Simulation summary

Compound, Space group, Case, Method, Remark, Result
CoYSb2, P4/nmm, -, LDA, -, density of states within about 0.4 eV of the Fermi level 0.642 states/eV per atom; spin polarisation near the Fermi level -6.96 %; largest spin moment on one atom 0.693 μB
ZrTiV2N4, R3m, "Ni substituting for V (site 1 of 4), 8.33% Ni", PBEsol, "doubtful: the cells may differ in a second way, such as a distortion that only some of them made, so their differences needn't come from the stated change", density of states within about 0.4 eV of the Fermi level 0.545 states/eV per atom
AlCo2Si2, P-3m1, "cadmium dopant on an aluminum site (CdAl), site fraction 1/9", optB88-vdW, -, density of states within about 0.4 eV of the Fermi level 0.374 states/eV per atom
Cu2Ti, P6/mmm, "zirconium dopant on a titanium site (ZrTi), site fraction 1/9", LDA, -, density of states within about 0.4 eV of the Fermi level 0.713 states/eV per atom